DFT results

(0001)-oriented α-Al2O3 with its surface hydroxylated to 15.3 bridging OH per nm², surface O atom (bonded to H and 2 Al, and to Ti of the adsorbate; donating an H bond to O; 0.2 Å above the adsorbate-free surface's top heavy atom) beside intact adsorbed Ti(OEt)4, coverage 0.73 per nm² / r²SCAN ΔSCF on r²SCAN+rVV10 geometries (remark: its lab check passed, but had no case like this) / core-level O 1s binding energy (from the vacuum level of the adsorbate-free surface, calibrated to one measured line) 535.87 eV / core-level O 1s binding-energy shift (relative to the substrate's own line) 1.63 eV / initial-state part of the O 1s shift (relative to the substrate's own line) 1.41 eV / final-state (screening) part of the O 1s shift (relative to the substrate's own line) 0.22 eV
HfO2(001) (monoclinic, hydroxylated, bridging OH at 7.6 nm⁻²), surface O atom (bonded to 2 Hf, and to Hf of the adsorbate; 0.2 Å below the adsorbate-free surface's top heavy atom) beside the adsorbed product of the step O-H* + (O)2Hf(NMe2)2* → (O)3Hf(NMe2)* + HNMe2 (earlier: Hf(NMe2)4 binds at O-H and loses NMe2 as HNMe2, then the grafted group loses NMe2 as HNMe2 to another O-H), coverage 0.95 per nm² / r²SCAN ΔSCF on r²SCAN+rVV10 geometries (remark: its lab check passed, but had no case like this; the product may have lower forms) / core-level O 1s binding energy (from the vacuum level of the adsorbate-free surface, calibrated to one measured line) 535.48 eV / core-level O 1s binding-energy shift (relative to the substrate's own line) 0.17 eV / initial-state part of the O 1s shift (relative to the substrate's own line) 0.03 eV / final-state (screening) part of the O 1s shift (relative to the substrate's own line) 0.14 eV
α-cristobalite SiO2(101) with 4.9 Q³ silanols/nm², surface O atom (bonded to Si, and to Al of the adsorbate; 0.3 Å below the adsorbate-free surface's top heavy atom) beside the adsorbed product of the step O-AlMe2* + N2H4 → O-AlMe(NHNH2)* + CH4 (earlier: AlMe3 monomer binds at O-H and loses Me as CH4), coverage 0.61 per nm² / HSE06 ΔSCF on r²SCAN+rVV10 geometries (remark: its lab check passed, but had no case like this; the product may have lower forms) / core-level O 1s binding energy (from the vacuum level of the adsorbate-free surface, calibrated to one measured line) 536.80 eV / core-level O 1s binding-energy shift (relative to the substrate's own line) -1.15 eV
ZrO2(-111) (monoclinic, hydroxylated, bridging OH at 4.5 nm⁻²), surface O atom (bonded to 2 Zr; accepting an H bond from N; 0.4 Å below the adsorbate-free surface's top heavy atom) beside reacted Ta(NMe2)5 (turned into C10H31N5Ta (with H from the slab, on O)), coverage 0.75 per nm² / r²SCAN ΔSCF on r²SCAN+rVV10 geometries (remark: its lab check passed, but had no case like this; other products may be lower) / core-level O 1s binding energy (from the vacuum level of the adsorbate-free surface, calibrated to one measured line) 533.62 eV / core-level O 1s binding-energy shift (relative to the substrate's own line) -1.04 eV / initial-state part of the O 1s shift (relative to the substrate's own line) -0.92 eV / final-state (screening) part of the O 1s shift (relative to the substrate's own line) -0.12 eV